Calculations on SrGaB$_{2}$S$_{6}$ (R-3) with TM (remark: doubtful: it includes the strain energy of another functional's geometry) yield a ΔE$_{f}$ of -0.70 eV per atom. Calculations on ordered Sc$_{0.6}$Ga$_{0.2}$Al$_{0.2}$N (R3m) (uniaxial strain ε = -3% along [0001]) with r2SCAN yield an average strain perpendicular to the loading direction of 0.817 %. Calculations on ordered K$_{0.4}$Na$_{0.6}$H (C2/m) with HSE06 yield a conduction-band effective mass of 0.55 m_0. With PET-OMat-S (machine-learned potential), we obtain for monoclinic copper germanium sulfide (Cc) ((010) in-plane biaxial strain of +1.5%) an energy relative to the unstrained structure of 3.481 meV atom⁻¹ and a half-trace of the in-plane stress tensor (compression negative) of 1.959 GPa.